DFT results

[r²SCAN+rVV10] amorphous As2Se3, one NH3 molecule, at one cell's lowest site, centred 2.56 Å from the nearest atom of the undisturbed glass, closest contact N to As 2.50 Å, at rest (remark: a learned potential made the glass): harmonic wavenumber of the guest with the glass held still (7th highest mode) = 440 cm-1, harmonic wavenumber of the guest with the glass held still (8th highest mode) = 430 cm-1, harmonic wavenumber of the guest with the glass held still (9th highest mode) = 220 cm-1, harmonic wavenumber of the guest with the glass held still (10th highest mode) = 190 cm-1, harmonic wavenumber of the guest with the glass held still (11th highest mode) = 150 cm-1, harmonic wavenumber of the guest with the glass held still (12th highest mode) = 120 cm-1